{"compound": "(101) surface of α-cristobalite SiO₂ at a coverage of 4.9 OCH₃ nm⁻²", "system": "reaction OMe* + SiMe3(NMe2) → NMe2* + SiMe3(OMe) (SiMe3(NMe2) = (dimethylamino)trimethylsilane), 1.63 nm² of surface per supercell", "method": "ωB97M-V//r2SCAN+rVV10", "remark": "r2SCAN+rVV10 missed its lab check on barriers; a lower, reacted state exists", "activation energy from the adsorbed state [eV]": 1.64}
{"compound": "2×1-reconstructed Si(100) with both atoms of each dimer terminated by one Cl apiece", "system": "reaction Cl* + PH3 → PH2* + HCl, 1.18 nm² of surface per supercell", "method": "rev-vdW-DF2//r2SCAN+rVV10", "remark": "r2SCAN+rVV10 missed its lab check on barriers", "activation energy from the adsorbed state [eV]": 0.92, "apparent activation energy relative to the separated reactants [eV]": 0.78}